## Ba3SiCl2 (Immm), point defect V_{Cl}[0], 30-site supercell
HSE06 hybrid DFT results
computed widest gap near the Fermi level: 0.210 eV
computed gap between filled and empty levels: 0.210 eV
net spin moment of the cell: 1 μB
largest spin moment on one atom: 0.029 μB

## Ti2W2CN (I-4m2), (100) slab, t_film = 8.4 Å
DFT (PBEsol) results
work function: 4.02 eV